Simulation summary

| crystal | symmetry | functional | result |
|---|---|---|---|
| ordered Ba1.5Sr0.5NF | Cm | r²SCAN | r2SCAN high-frequency relative permittivity 4.86 |
| CsCdIBr2 | P4/mmm | r²SCAN+rVV10 | me* 0.17 m₀ |